Within r2SCAN+rVV10, the reaction Ge-Se + HCl → Ge-Cl + H-Se of one molecule with one Ge-Se bond in amorphous-phase GeSe2 (state: before adding the molecule, site: one bond picked for low E_TS, r = 2.5 Å, attacked Ge coordination: 3 Se, leaving Se coordination: 2 Ge at 93° to the bond) (remark: a learned potential made the glass) is found to have a Bader charge on the attacked Ge atom of 0.70 e and a partial charge (Bader) on the leaving Se of -0.56 e. Within r2SCAN+rVV10, the reaction Ge-O + CH3OH → Ge-OCH3 + H-O of one molecule with one Ge-O bond in amorphous-phase GeO2 (at the saddle point for breaking a typical 1.76 Å bond between the Ge under attack (4 O neighbors) and the leaving O (2 Ge neighbors, bond angle 116°)) (remark: a learned potential made the glass; the highest of 2 saddles; a higher saddle may lie on the way) is found to have a Bader charge on the attacked Ge atom of 2.50 e, a partial charge (Bader) on the leaving O of -1.22 e, a Bader charge on the O atom of the molecule of -1.22 e and a Bader charge q(H) of the transferred atom of 0.64 e. Within r2SCAN+rVV10, the reaction Ge-S + H2 → Ge-H + H-S of one molecule with one Ge-S bond in amorphous-phase GeS2 (product of attack on a representative 2.26 Å Ge–S bond, attacked Ge initially coordinated by 4 S, leaving S by 2 Ge at 82° to that bond) (remark: a learned potential made the glass) is found to have a Bader charge on the attacked Ge atom of 1.38 e, a partial charge (Bader) on the leaving S of -0.34 e, a Bader charge of the molecule's attacking hydrogen of -0.27 e and a Bader charge q(H) of the transferred atom of 0.01 e.